{"formula": "hydroxyl-terminated wurtzite ZnO(0001) with bridging OH at a surface density of 5.6 nm⁻²", "case": "F atom (bonded to Zn of the surface; accepting 2 H bonds from O) of reacted NF3 (split into NO (with O from the slab, on O) and 3 × F (on Zn)), coverage 0.92 per nm²", "xc": "r²SCAN+rVV10", "remark": "the slab has an unscreened polarization field; other products may be lower", "bond length F-Zn (to the surface) [Å]": 1.99, "shortest hydrogen-bond length from H to its acceptor (accepted from O) [Å]": 1.45, "height above the adsorbate-free surface's top heavy atom [Å]": 0.6}
{"formula": "ZrSi2", "sg": "#63", "case": "hafnium substitutional on zirconium (Hf_Zr)", "xc": "r²SCAN", "Bader charge of Hf [e]": 1.48, "magnetic moment of Hf [μB]": 0, "relaxation volume [Å³]": -1.6, "shortest Hf-Si distance [Å]": 2.71}
{"formula": "HfZrO4", "sg": "Pc", "case": "F on O's site next to Sc on Hf's site, polar orthorhombic phase, Hf and Zr in alternate (001) planes, charge -1, spin 1/2, on the O site with 2 Hf and 1 Zr at a mean 2.11 Å, about C1 symmetry, nucleus: Zr with 7 O at 2.06 to 2.26 Å, 3.52 Å from the atom with the most spin", "xc": "HSE", "remark": "not checked against measurements", "quadrupole coupling eQVzz/h of ⁹¹Zr [MHz]": -21.4, "field-gradient asymmetry η": 0.63}
{"formula": "the reaction Ir(EtCp)(cod)* → Ir(cod)* + (EtCp)* on Ir(111) precovered with 5.6 CO per nm²", "case": "1.61 nm² cell, cod: 1,5-cyclooctadiene", "xc": "harmonic transition-state theory on optB88-vdW//rev-vdW-DF2", "remark": "the same calculation in rev-vdW-DF2 missed its lab check on clean surfaces' barriers; the barrier may be too high, as the path starts above the reactants' lowest state; any barrier to entering the layer is left out; DFT didn't follow the whole path; may be too fast, as any rise to the separated fragments isn't counted", "log10 of the reaction probability per collision from the gas (300 °C, if the layer doesn't block it)": -3.4}
{"formula": "reactant complex of the gas-phase protolysis Ru(Me-amd)2(CO)2 + (CH3)3CNH2 → Ru((CH3)3CNH)(Me-amd)(CO)2 + HMe-amd", "case": "singlet; HMe-amd: N,N'-dimethylacetamidine, Me-amd: N,N'-dimethylacetamidinate", "xc": "ωB97X-D3(BJ)", "H-N distance (bond that the reaction forms) [Å]": 1.79, "H-N Mayer bond order (bond that the reaction forms)": 0.10}
{"formula": "α-cristobalite SiO2(101) with single silanols (one OH per surface Si) at 4.9 per nm²", "case": "reaction O-H* + VO(OiPr)3 → O-V(OH)(OiPr)3* (addition across a double bond), 1.63 nm² cell", "xc": "transition-state theory on HSE06-D3(BJ)//r²SCAN+rVV10", "remark": "not checked against measurements", "log10 of the rate constant of crossing the barrier in s⁻¹ (from the adsorbed state, 100 °C)": -3.3, "log10 of the rate constant of crossing the barrier in s⁻¹ (from the adsorbed state, 200 °C)": 0.0, "log10 of the rate constant of crossing the barrier in s⁻¹ (from the adsorbed state, 300 °C)": 2.1, "log10 of the rate constant of crossing the barrier in s⁻¹ (from the adsorbed state, 400 °C)": 3.7}
{"formula": "Ge", "case": "substitutional tungsten atom (W_Ge), at the measured lattice, charge -1, spin 1/2, about D2d symmetry, nucleus: Ge with 1 W at 2.45 Å and 3 Ge at 2.45 to 2.46 Å, 2.45 Å from the atom with the most spin, mean of 4 alike", "xc": "r²SCAN on HSE06 geometries", "net spin on the atom (in its Voronoi cell) [electrons]": 0.005}
{"formula": "GaP", "case": "palladium substitutional on gallium (Pd_Ga), net spin 2 μB at charge -1 and 1 μB at charge -2", "xc": "HSE", "remark": "the spin is unsure; such values missed their lab check", "emission width at 0 K (electron capture at charge -1) [eV]": 0.13, "emission width at 0 K (hole capture at charge -2) [eV]": 0.14}
{"formula": "cassiterite (SnO2)", "case": "gallium–zinc complex (Ga_Sn–Zn_Sn), charge -2, spin 1/2, about Cs symmetry", "xc": "HSE", "net spin on all the Ga atoms [electrons]": -0.01, "net spin on all the O atoms [electrons]": 1.02, "net spin on all the Sn atoms [electrons]": -0.01, "net spin on all the Zn atoms [electrons]": 0.00}
{"formula": "amorphous Hf2Si2O5N2", "case": "reaction Si-O + NH3 → Si-NH2 + H-O of one molecule with one Si-O bond, at one 1.59 Å bond picked for a low transition state, with the attacked Si bonded to 3 O and 1 N, and the leaving O to 1 Si and 1 Hf at an angle of 132° to the bond", "xc": "PBE0-D3(BJ) on r²SCAN+rVV10 geometries", "remark": "a learned potential made the glass", "calculated gap of the cell at Γ (before the molecule comes) [eV]": 4.85, "calculated gap of the cell at Γ (with the molecule beside it, before it reacts) [eV]": 4.95, "calculated gap of the cell at Γ (in the product) [eV]": 5.12}
{"formula": "amorphous In-Ga-Zn-O (In:Ga:Zn = 2:1:1)", "case": "O atom (bonded to 3 In and 1 Zn; 2.80 Å from the defect) at an O vacancy with one H 2.6 Å away (charge -1; as H on metal; the missing O was bonded to 3 In; the metals nearest to the vacant site are In at 1.7 Å, In at 1.8 Å, In at 2.3 Å, In at 3.1 Å and Ga at 3.4 Å)", "xc": "r²SCAN", "remark": "such values missed their lab check; a learned potential made the glass; it may ionize in a larger cell; metals trap two of the electrons, and in HSE06 such forms are almost never as stable as charge +1; the sign means little, as η is near 1", "quadrupole coupling C_Q of ¹⁷O [MHz]": -1.15, "field-gradient asymmetry η": 0.94}
{"formula": "a single Cr adatom on monolayer 1T-PtS2", "xc": "r²SCAN+rVV10", "distance to the nearest S atom (at the easiest hop's saddle) [Å]": 2.36, "height above the clean surface's outermost atom (at the easiest hop's saddle) [Å]": 1.63, "Bader charge (at the easiest hop's saddle) [e]": 0.81, "magnitude of its Hirshfeld spin moment (at the easiest hop's saddle) [μB]": 4.59}